Calculated properties

| compound | space group | case | theory | remark | result |
|---|---|---|---|---|---|
| 2H-YCuO2 | P63/mmc | at 6 GPa | r2SCAN+rVV10 | - | me* 0.78 m₀ |
| Y2CoOsO7 | Imma, orthorhombic | - | r2SCAN | - | maximum local spin moment 2.740 μB |
| ε-FeSi | P213 | -3% uniaxial strain along [001], other dimensions held | SevenNet-0 (machine-learned potential) | - | lowest ω_opt(Γ) (< 0 if imaginary) 110.9 1/cm |
| Pd4Pt2Si3 | Amm2, orthorhombic | - | r2SCAN | - | calculated energy gap 0.00 eV |
| Cd2SbCl | P3m1, trigonal | - | r2SCAN | doubtful: it includes the strain energy of another functional's geometry | E_form -0.42 eV per atom |
| ordered In0.5Al0.25Ga0.25N | Cm, monoclinic | - | MS2 | doubtful: the cell isn't fully relaxed | calculated direct band gap 0.869 eV |
| ordered W0.5Mo0.5SSe | P3m1, trigonal | +1.2% isotropic strain within the (0001) plane | SevenNet-l3i5+D3(BJ) (machine-learned potential) | - | atomic volume 19.2 A^3/atom |
| WSn3S8 | R-3m | -2.4% biaxial strain in the (0001) plane, other dimensions held | PET-OMAD-S (machine-learned potential) | - | strain energy 6.431 meV per atom; ⟨σ∥⟩ (tension positive) -2.005 GPa |
| PtPdGeSi | Pmc2_1, orthorhombic | lattice parameters set to PtNiGeSi values | r2SCAN | - | DOS near EF (about ±0.2 eV) 0.216 states/eV per atom |
| Mg3Se2Te | P3m1, trigonal | +1.5% isotropic strain within the (0001) plane | WC | - | atomic volume 29.1 A^3/atom |
| Ta2Se5 | C2/m | - | SevenNet-0 (machine-learned potential) | doubtful: it relaxed to a cell whose proportions differ from the given one's by over 8% | E_form -0.50 eV per atom |
| Cr2WVN4 | P3m1, trigonal | - | r2SCAN | doubtful: it includes the strain energy of another functional's geometry | E_form -0.63 eV per atom |
| elemental tin | Imma, orthorhombic | - | PBEsol | - | DOS near EF (about ±0.2 eV) 0.460 states/eV per atom; Fermi velocity averaged over the Fermi surface 12.76 10⁵ m/s |
| Ga6P5As | P-4m2 | - | GLLB-SC | - | reciprocal of the direction-averaged inverse hole effective mass 0.227 m₀ |
| TaVSe5 | I4mm, tetragonal | at 3 GPa | PBEsol | - | volume change -6.659 % |
| CrFeCuGa | P4mm, tetragonal | at 8 GPa | PBE | - | magnetization M 0.00 μB per atom |
| Ge3Si | P63mc | +1.5% shear strain between [0001] and [1-100] | PBE0 | - | calculated energy gap 1.48 eV |
| TiNiGe | Pnma, orthorhombic | (010) in-plane biaxial strain of +2.4%, no out-of-plane cell relaxation | PET-OMAD-S (machine-learned potential) | - | strain energy 16.43 meV per atom; ⟨σ∥⟩ (tension positive) 7.736 GPa |
| K2NiF4-type distrontium stannate | I4/mmm, tetragonal | - | rigid-ion Morse (force field) | without LO-TO splitting | highest-frequency Γ mode without LO–TO splitting 752 1/cm |
| WTi3O8 | Cm | -2.4% biaxial strain in the (001) plane | LDA | doubtful: the cell's symmetry or starting geometry may have kept it from a lower structure | atomic volume 10.9 A^3/atom |
| CoCuAl2 | P4/mmm, tetragonal | - | PBE | - | DOS near EF (about ±0.2 eV) 0.329 states/eV per atom; Fermi velocity averaged over the Fermi surface 6.244 10⁵ m/s; degree of spin polarisation around EF 7.16 %; maximum local spin moment 0.556 μB |
| CrNiAs2Se6 | C2, monoclinic | at 4 GPa | rev-vdW-DF2 | - | longest Ni bond length in the first coordination shell 2.410 Å; volume change -8.036 % |
| AlInGa4N6 | Cm, monoclinic | - | HSE06@PBE | - | calculated direct band gap 2.688 eV |
| ordered Ga0.8In0.2As | R3m, rhombohedral | - | PET-OMAD-S (machine-learned potential) | - | single-crystal elastic constant C44 28.72 GPa |